Simulation summary

rhombohedral B2CV6 [R-3, no. 148]; PET-MAD-S 1.6 (machine-learned potential) (remark: doubtful: the cell and its end members may not have kept one structure); energy of mixing from CV2 and BV2 in the P-3m1 structure: -2.034 meV/atom